DFT results

crystal, space group, case, theory, result
Zr₂S₃O, Pmc2₁, -, r²SCAN, density 5.084 g/cm^3; avg. NN distance rNN 2.417 angstrom; lattice parameter a 3.546 angstrom; unit-cell parameter b 7.434 angstrom; c-axis lattice parameter 7.301 angstrom; average bond length from O to its 3 closest atoms 2.154 angstrom
ordered Sn₀.₅Ge₂.₅N₄, Pm, -, HSE06@PBE, calculated band gap 2.98 eV
IrCo, R-3m, "(11-20) surface, 7.8 Å film", GGA-PBE, magnetization M 0.86 μ_B/atom
Fe2Si, P-3m1, "(10-10) surface, 10.2 Å film", GGA-PBE, "near-Fermi-level density of states (DOS, window half-width ≈ 0.2 eV) 0.694 states/eV per atom; degree of spin polarisation around EF -0.94 %; largest single-site spin moment (m_max) 2.531 μB"